Calculated properties

## BaPdAg2In4 in R-3m
r²SCAN+SOC results
calculated bandgap energy: 0.00 eV

## SrLaCuSe3(010) in P21/m, 4.1-Å-thick slab
r2SCAN results
calculated bandgap energy: 2.03 eV

## Ca2IrPdZn(100) in Imm2, 6.2-Å-thick slab
HSE06 results
calculated bandgap energy: 0.00 eV

## Li2SrSnSe4 in I-42m
r²SCAN+SOC results
calculated bandgap energy: 2.10 eV